clean C54-TiSi2(001), surface Ti atom (bonded to 8 Si, and to Cl of the adsorbate; 0.1 Å above the adsorbate-free surface's top heavy atom; one of 2 alike) beside intact adsorbed MoCl5, coverage 0.64 per nm² by r²SCAN ΔSCF on r²SCAN+rVV10 geometries (remark: its lab check passed, but had no case like this; the thin slab distorts; the surface is metastable, as it has a lower form; its calibration, in a metal, may not carry over; at best metastable, as a reacted form is lower; may include a change of magnetic state) => Ti 2p3/2 core-level binding energy (CLBE, Fermi-level reference, aligned to one measured peak) 453.71 eV
clean TiN(100) surface, surface Ti atom (bonded to 5 N, and to Cl of the adsorbate; 0.1 Å above the adsorbate-free surface's top heavy atom; one of 2 alike) beside the adsorbed product of the step TiCl3* → TiCl2* + Cl* (earlier: TiCl4 dissociates at its bond to Cl), coverage 0.86 per nm² by PBEsol ΔSCF on r²SCAN+rVV10 geometries (remark: its lab check passed, but had no case like this; its calibration, in a metal, may not carry over; the product may have lower forms) => Ti 2p3/2 core-level binding energy (CLBE, Fermi-level reference, aligned to one measured peak) 455.24 eV